Calculated properties

TaZrHfS$_{6}$ [P312], neutral O$_{\mathrm{i}}$ center, 27-atom simulation cell, with respect to the elemental phases by HSE06+D3(BJ) (remark: doubtful: it includes the strain energy of another functional's geometry) -> ΔE$_{f}$ -1.70 eV
In$_{4}$ZnPd [P4/mmm], (101) surface, thickness t = 14.8 Å by r2SCAN+SOC -> density of states N(E) averaged over approximately E$_{F}$ ± 0.2 eV 0.402 states/eV per atom
IrCs$_{4}$O$_{4}$ [C2/m], (010) surface, thickness t = 6.7 Å by DFT-HSE06 -> calculated energy gap 1.51 eV
IrCuIn4 [Fmmm], neutral Ir vacancy, 24-atom cell, from the pure elements by DFT-HSE06 (remark: doubtful: it includes the strain energy of another functional's geometry) -> ΔE$_{f}$ 1.27 eV